Computed values

GGA-PBEsol run on Rh4InSe8 (space group I-4m2), S_Se (4-fold site), sublattice concentration 1/16 finished: substitutional energy = -0.2 eV